Simulation summary

Task: estimate the vdW-DF3-opt2 result for the V(La)^0 defect (14-fold site) in La6CoTe2 [P31m] (supercell size: 27 atoms).
Answer: density of electronic states g(E) within roughly 0.4 eV on either side of the Fermi level 1.012 states/eV per atom

Q: What does r2SCAN give for the Fe(Pd) defect (site 2 of 3) in Sr2Pd4CuGe3 [C222] (1 of 12 replaced)?
A: The density of electronic states g(E) within roughly 0.4 eV on either side of the Fermi level is 0.484 states/eV per atom, the spin polarisation near the Fermi level is -0.91 %, the total magnetic moment per cell is 2.288 Bohr magnetons and the maximum atom-resolved spin moment is 2.706 Bohr magnetons.

Q: What does HSE06 give for Ta6Co7 [R-3m]?
A: The density of electronic states g(E) within roughly 0.4 eV on either side of the Fermi level is 0.597 states/eV per atom.

Q: What does HISS give for the Sn(Zn) defect (8-fold site) in BaMg6Zn4 [P-6m2] (1 of 12 replaced)?
A: The density of electronic states g(E) within roughly 0.4 eV on either side of the Fermi level is 0.318 states/eV per atom.